amorphous Nb0.6Ga0.4O2.1 on GaN by r²SCAN with hybrid band edges (remark: a learned potential made the glass) -> hole barrier 1.55 eV
Hf2Cu on Si(111) by r²SCAN -> interface energy -0.16 J/m²
2D heterostructure ZrNCl/Mo0.25W0.75Te2 by HSE06 with r²SCAN's spin-orbit shift (remark: unreliable, as it has next to no gap) -> calculated lower sheet's gap 1.223 eV, calculated upper sheet's gap 2.881 eV
bcc Mo(111)/cubic Li2Te(111) interface by r²SCAN+rVV10 with HSE06 band edges (remark: this method failed a lab check: a barrier's change between two metals on one substrate) -> electron barrier 0.05 eV, hole barrier 2.87 eV